We ran GGA-PBEsol on VTa5Pt2 (P-4m2) and found that its D(E) averaged from about 0.2 eV below to about 0.2 eV above E_F is 1.189 states/eV per atom, its spin polarization near the Fermi level is 8.63 %, its G_Hill is 105.5 GPa, its Young's modulus (Voigt–Reuss–Hill average) is 275.9 GPa, its elastic stiffness c11 is 456.7 GPa and its elastic stiffness c12 is 132.4 GPa.
When 1T-tantalum(IV) sulfide (P-3m1, trigonal) (+1.2% [11-20] uniaxial strain) is calculated with rVV10, the D(E) averaged from about 0.2 eV below to about 0.2 eV above E_F is 0.565 states/eV per atom, the average Fermi velocity is 4.791 10⁵ m/s, the energy difference ΔE with respect to the unstrained lattice is 1.298 meV per atom and the uniaxial stress σ (positive in tension) is 1.632 GPa.
When Nb2CrMn (Fm-3m, cubic) (with the lattice vectors of Nb2CrRu) is calculated with r²SCAN, the D(E) averaged from about 0.2 eV below to about 0.2 eV above E_F is 0.554 states/eV per atom, the spin polarization near the Fermi level is -63.17 % and the highest spin moment of any atom is 1.057 Bohr magnetons.
We ran r2SCAN+rVV10 on TiRhNi2 (I4/mmm, tetragonal) and found that its D(E) averaged from about 0.2 eV below to about 0.2 eV above E_F is 0.626 states/eV per atom, its average Fermi velocity is 2.691 10⁵ m/s, its spin polarization near the Fermi level is -48.57 % and its highest spin moment of any atom is 0.513 Bohr magnetons.
When ordered YTaGe0.5Si0.5 (P4mm, tetragonal) is calculated with HSE, the D(E) averaged from about 0.2 eV below to about 0.2 eV above E_F is 0.827 states/eV per atom.
When AuB (I4/mmm, tetragonal) is calculated with r²SCAN, the D(E) averaged from about 0.2 eV below to about 0.2 eV above E_F is 0.248 states/eV per atom, the average Fermi velocity is 10.67 10⁵ m/s, the Drude plasma energy ħω_p averaged over directions is 7.275 eV, the ħω_p,ab is 8.243 eV, the ħω_p,c is 4.783 eV and the ρ_0λ averaged over transport directions is 10.17 10⁻¹⁶ Ω m².
We ran MN15-L on Ge4C (R3m, rhombohedral) and found that its D(E) averaged from about 0.2 eV below to about 0.2 eV above E_F is 0.091 states/eV per atom.
When Al5Ge (Cmmm, orthorhombic) is calculated with OFR2, the D(E) averaged from about 0.2 eV below to about 0.2 eV above E_F is 0.402 states/eV per atom.
We ran SCAN on AgZnGaAl2 (I4mm, tetragonal) (with the lattice vectors of MgZnGaAl2) and found that its D(E) averaged from about 0.2 eV below to about 0.2 eV above E_F is 0.286 states/eV per atom.
We ran GGA-PBEsol on TiWCu (I4mm, tetragonal) and found that its D(E) averaged from about 0.2 eV below to about 0.2 eV above E_F is 0.927 states/eV per atom, its average Fermi velocity is 3.037 10⁵ m/s, its Drude plasma energy ħω_p averaged over directions is 4.467 eV, its ħω_p,ab is 4.649 eV, its ħω_p,c is 4.079 eV and its ρ_0λ averaged over transport directions is 9.414 10⁻¹⁶ Ω m².
When Sr2Mg2PdPtSi4 (C222) (+2.25% biaxial strain in the (100) plane, other dimensions held) is calculated with GGA-PBEsol, the D(E) averaged from about 0.2 eV below to about 0.2 eV above E_F is 0.335 states/eV per atom, the energy difference ΔE with respect to the unstrained lattice is 12.20 meV per atom and the mean biaxial stress (tension positive) is 4.327 GPa.
When Ta8MnMo (P-1, triclinic) (under an applied pressure of 10 GPa) is calculated with optB88-vdW, the D(E) averaged from about 0.2 eV below to about 0.2 eV above E_F is 0.886 states/eV per atom.